Calculated properties

HSE06 on r²SCAN geometries run on low-density amorphous InGaZnO4 (5.53 g/cm³), O atom (neighbours Ga at 1.85 Å (which has 4 O), Ga at 1.88 Å (4 O), In at 2.11 Å (5 O); 2.6 Å from the defect) at an O vacancy holding one H (charge -1; as H on metal; the missing O was bonded to 2 In and 1 Ga; nearest metals Ga at 2.0 Å, In at 2.6 Å, In at 2.9 Å, Ga at 2.9 Å and Zn at 3.3 Å) (remark: such values missed their lab check; a learned potential made the glass; metals trap two of the electrons, and in HSE06 such forms are almost never as stable as charge +1) finished: quadrupole coupling C_Q of ¹⁷O = 5.45 MHz, field-gradient asymmetry η = 0.19
ωB97X-D3(BJ) run on gaseous RuBr2(CO)4, name: dibromotetracarbonylruthenium finished: smallest C-Ru-C angle = 94 degrees, largest C-Ru-C angle = 167 degrees
harmonic transition-state theory on RPBE//rev-vdW-DF2 run on *W(C2H5)Cl4 → *W(C2H4)Cl4 + *H over W(110) finished: log10 of the forward rate constant in s⁻¹ (200 °C) = 1.9, log10 of the forward rate constant in s⁻¹ (300 °C) = 3.7, log10 of the forward rate constant in s⁻¹ (400 °C) = 5.0, log10 of the backward rate constant in s⁻¹ (300 °C, per site at unit coverages) = -1.9
r²SCAN run on layered hexagonal GaN alloyed with Mg and Nb (33.3% and 16.7% of the cation sublattice, respectively), flat layers imposed, stress-free, one quasi-random Ga24Mg16Nb8N48 cell (remark: the same calculation in HSE06 missed its lab check) finished: calculated band gap (counting any defect levels) = 1.5 eV
rev-vdW-DF2 run on clean Si(111)-2×2 with adatoms, band of the umbrella of BH3 bonded to Si (one mode per cell) at the reacting site after the step B2H6(g) → BH3* + BH3(g) (at an adatom and the nearest rest atom (bare Si and bare Si)), 1.5 nm² cell (remark: not checked against measurements; the product may have lower forms) finished: infrared intensity (per cell, field normal to the surface) = 40 km/mol
RPBE//r²SCAN+rVV10 run on otherwise H-saturated 4H-SiC(0001), reaction CH3Cl(g) → CH3* + Cl* (dissociative adsorption) at two neighbouring top atoms (bare Si and bare Si), 0.98 nm² cell (remark: r2SCAN+rVV10 missed its lab check on barriers; a spin crossing wasn't calculated; its electronic state is in doubt) finished: transition-state energy (relative to the separated reactants) = 0.38 eV
HSE06 run on α-Al2O3 (space group R-3c), Zr on Al's site, in its lowest form at each charge (remark: the supercell may bias an open shell's anisotropy; not checked against measurements) finished: change in formation energy at a hydrostatic volume change of -1.5% (charge -1, Fermi level at the valence band top) = 354 meV, change in formation energy at a hydrostatic volume change of +1.5% (charge -1, Fermi level at the valence band top) = -346 meV, change in formation energy at -2% biaxial strain in the (001) plane (charge -1, Fermi level at the valence band top) = 775 meV, change in formation energy at +2% biaxial strain in the (001) plane (charge -1, Fermi level at the valence band top) = -968 meV, change in formation energy at -1% strain under uniaxial stress along [100] in the most favourable orientation (charge -1, Fermi level at the valence band top) = 130 meV, change in formation energy at +1% strain under uniaxial stress along [100] in the most favourable orientation (charge -1, Fermi level at the valence band top) = -177 meV
PBE0-D3(BJ)/SMD//B3LYP-D4 run on aqueous cleavage of the Si-O bond of Si(OSiH3)2(SiH3)-OSiH3 (a cluster model of silicon's native oxide) by water (helped by H3PO4), 3 further explicit waters, etchant at 1 mol/L, direct path with no adduct (remark: this method missed its lab check; the change with temperature is unreliable) finished: log10 of the Eyring rate per bond in s⁻¹ (80 °C, 1 mol/L of etchant) = -3.2, log10 of the Eyring rate per bond in s⁻¹ (160 °C, 1 mol/L of etchant) = -2.3
r²SCAN run on glassy In2O3, O atom (bonded to 4 In; 3.85 Å from the defect) at an O vacancy holding one H (charge +1; as H on metal; the missing O was bonded to 4 In; nearest metals In at 2.0 Å, In at 2.1 Å, In at 2.4 Å, In at 2.4 Å and In at 3.7 Å) (remark: such values missed their lab check; a learned potential made the glass; the sign means little, as η is near 1) finished: quadrupole coupling C_Q of ¹⁷O = -1.46 MHz, field-gradient asymmetry η = 0.96
HSE06 (relaxed in HSE06) run on N on O's site in amorphous In-Ga-Zn oxide (In:Ga:Zn = 3:1:1), at an O site originally bonded to Zn at 2.00 Å, Zn at 2.06 Å, In at 2.12 Å, In at 2.21 Å (remark: a learned potential made the glass; not checked against measurements, and a related check on crystals missed; one site in one model) finished: effective correlation energy U = -0.28 eV
LDA on r²SCAN geometries run on TaSi2 (space group P6222), stacking fault with (0001) as the fault plane, with a shift of 1/6[2-1-10] (remark: the same calculation in r2SCAN missed its lab check) finished: fault energy = 364 mJ/m²
r²SCAN-D4/SMD//B3LYP-D4 run on the aqueous cleavage of the In-O bond of In(OH)2(H2O)-OZn(OH)(H2O)2 (a cluster model of an oxide of In, Ga, Zn or Sn, such as IGZO or ITO) by HF, 3 further explicit waters, etchant at 1 mol/L, a path on which the metal first binds the new group (remark: this method missed its lab check; includes the metal's uptake of water; the metal may hold too few waters; forms with a further bridge, which can be much lower, were left out) finished: Gibbs energy of the product complex relative to the separated reactants (25 °C) = -18.7 kJ/mol
DLPNO-CCSD(T)/CBS//B3LYP-D4 plus ωB97M-V/SMD solvation run on the aqueous reaction H2O + H16OSi10 (SMILES O[SiH]1[SiH]2[SiH2][SiH]3[SiH2][SiH]([SiH2]2)[SiH2][SiH]1[SiH2]3) → H18O2Si10 (SMILES O[SiH](O)[SiH]1[SiH2][SiH]2[SiH2][SiH2][SiH2][SiH]([SiH2]2)[SiH2]1), undissociated molecules at 1 mol/L in pure water, no explicit solvent (remark: checked against only a few measurements) finished: Gibbs energy of reaction at 25 °C = -51.1 kJ/mol
HSE06 on r²SCAN geometries run on intrinsic stacking fault on (111) in a random diamond-cubic Ge0.75Sn0.25 alloy, without segregation (remark: the same calculation in r2SCAN missed its lab check; the cell has little or no gap) finished: fault energy = 57.9 mJ/m²
r²SCAN+rVV10//rev-vdW-DF2 run on the reaction Mo(CO)2(NO)* → Mo(CO)2* + NO* on Mo(110) (remark: this method puts whole depositions too far uphill) finished: reaction energy (each species adsorbed separately) = 0.01 eV
rev-vdW-DF2//r²SCAN+rVV10 run on hydroxylated (101) face of α-cristobalite (SiO2) bearing 4.9 Q³ silanols per nm², etch step (*O)SnF3 + HCl(g) → *OH + SnClF3(g) (HCl breaking the last Sn-O back bond; once the site has reacted with 2 HF; Sn in place of the reacting Si atom; the site also has a dative bond to *OH), 1.63 nm² cell (remark: r2SCAN+rVV10 missed its lab check on barriers; the products lie above the transition state; the saddle covers only part of the step) finished: activation barrier (from the adsorbed state) = 0.71 eV, transition-state energy (relative to the separated reactants) = 0.30 eV, overall barrier (largest rise from any state to a later one, desorption included) = 0.95 eV